Calculated properties

N on O's site in amorphous Ga-Zn oxide (Ga:Zn = 1:2) (charge +1, as N bonded to an O, with O bonded to Zn at 1.96 Å, Zn at 2.00 Å, Ga at 2.34 Å, and N bonded to Ga at 1.85 Å, Zn at 1.93 Å, Zn at 2.17 Å) was studied in DFT-r2SCAN (remark: a learned potential made the glass), where its O–N distance equals 1.580 Å, its highest harmonic vibrational frequency of the defect atoms (host fixed) equals 733 1/cm, its Bader charge of that O equals -0.92 e and its Bader charge of that N equals -0.92 e.

Within DFT-r2SCAN, N on O's site in amorphous InGaZnO4 of low density (5.53 g/cm³) (charge +1, as N bonded to an O, with O bonded to In at 2.08 Å, Zn at 2.37 Å, and N bonded to Ga at 1.95 Å, Zn at 2.07 Å, In at 2.14 Å) (remark: a learned potential made the glass) is found to have an O–N distance of 1.473 Å, a highest harmonic vibrational frequency of the defect atoms (host fixed) of 849 1/cm, a Bader charge of that O of -0.84 e and a Bader charge of that N of -0.84 e.

Within DFT-r2SCAN, N occupying the oxygen site in amorphous 1:3:2 In-Ga-Zn oxide (charge +1, as N bonded to an O, with O bonded to Ga at 1.91 Å, Zn at 2.05 Å, and N bonded to Ga at 1.92 Å, Ga at 1.92 Å, Ga at 1.99 Å) (remark: a learned potential made the glass) is found to have an O–N distance of 1.577 Å, a highest harmonic vibrational frequency of the defect atoms (host fixed) of 765 1/cm, a Bader charge of that O of -0.86 e and a Bader charge of that N of -0.99 e.

N on O's site in amorphous In-Ga-Zn oxide (In:Ga:Zn = 2:2:1) (charge +1, as N bonded to an O, with O bonded to Ga at 2.02 Å, In at 2.26 Å, and N bonded to Ga at 1.86 Å, Ga at 1.89 Å) was studied in DFT-r2SCAN (remark: a learned potential made the glass), where its O–N distance equals 1.511 Å, its highest harmonic vibrational frequency of the defect atoms (host fixed) equals 829 1/cm, its Bader charge of that O equals -0.88 e and its Bader charge of that N equals -0.99 e.

Within DFT-r2SCAN, N on O's site in amorphous In-Ga-Zn oxide (In:Ga:Zn = 3:1:1) (charge +1, as N bonded to an O, with O bonded to In at 2.17 Å, In at 2.29 Å, and N bonded to Ga at 1.92 Å, In at 2.09 Å, In at 2.11 Å) (remark: a learned potential made the glass) is found to have an O–N distance of 1.529 Å, a highest harmonic vibrational frequency of the defect atoms (host fixed) of 775 1/cm, a Bader charge of that O of -0.89 e and a Bader charge of that N of -0.89 e.

N occupying the oxygen site in amorphous 2:1:2 In-Ga-Zn oxide (charge +1, as N bonded to an O, with O bonded to Ga at 2.00 Å, In at 2.16 Å, and N bonded to Ga at 1.88 Å, Ga at 1.91 Å) was studied in DFT-r2SCAN (remark: a learned potential made the glass), where its O–N distance equals 1.506 Å, its highest harmonic vibrational frequency of the defect atoms (host fixed) equals 832 1/cm, its Bader charge of that O equals -0.90 e and its Bader charge of that N equals -0.91 e.

N_O in amorphous In-Zn oxide (In:Zn = 1:1) (charge +1, as N bonded to an O, with O bonded to Zn at 2.04 Å, In at 2.12 Å, and N bonded to Zn at 1.96 Å, In at 2.15 Å, In at 2.26 Å) was studied in DFT-r2SCAN (remark: a learned potential made the glass), where its O–N distance equals 1.528 Å, its highest harmonic vibrational frequency of the defect atoms (host fixed) equals 770 1/cm, its Bader charge of that O equals -0.91 e and its Bader charge of that N equals -0.91 e.

Within DFT-r2SCAN, N occupying the oxygen site in amorphous 2:3:1 In-Ga-Zn oxide (charge +1, as N bonded to an O, with O bonded to Zn at 1.96 Å, In at 2.42 Å, and N bonded to Ga at 1.90 Å, Zn at 1.96 Å, In at 2.21 Å) (remark: a learned potential made the glass) is found to have an O–N distance of 1.501 Å, a highest harmonic vibrational frequency of the defect atoms (host fixed) of 818 1/cm, a Bader charge of that O of -0.89 e and a Bader charge of that N of -0.90 e.

N_O in amorphous In-Zn oxide (In:Zn = 5:1) (charge +1, as N bonded to an O, with O bonded to Zn at 1.95 Å, In at 2.28 Å, and N bonded to In at 2.08 Å, In at 2.08 Å, In at 2.22 Å) was studied in DFT-r2SCAN (remark: a learned potential made the glass), where its O–N distance equals 1.543 Å, its highest harmonic vibrational frequency of the defect atoms (host fixed) equals 803 1/cm, its Bader charge of that O equals -0.89 e and its Bader charge of that N equals -0.92 e.

Within DFT-r2SCAN, N_O in amorphous Ga-Zn oxide (Ga:Zn = 1:5) (charge +1, as N bonded to an O, with O bonded to Zn at 1.99 Å, Zn at 2.07 Å, Zn at 2.11 Å, and N bonded to Zn at 1.92 Å, Zn at 1.93 Å, Zn at 2.04 Å) (remark: a learned potential made the glass) is found to have an O–N distance of 1.550 Å, a highest harmonic vibrational frequency of the defect atoms (host fixed) of 717 1/cm, a Bader charge of that O of -0.90 e and a Bader charge of that N of -0.85 e.

Within DFT-r2SCAN, N_O in amorphous In-Ga oxide (In:Ga = 2:1) (charge +1, as N bonded to an O, with O bonded to Ga at 2.05 Å, In at 2.25 Å, and N bonded to Ga at 1.90 Å, In at 2.13 Å, In at 2.17 Å) (remark: a learned potential made the glass) is found to have an O–N distance of 1.471 Å, a highest harmonic vibrational frequency of the defect atoms (host fixed) of 881 1/cm, a Bader charge of that O of -0.88 e and a Bader charge of that N of -0.89 e.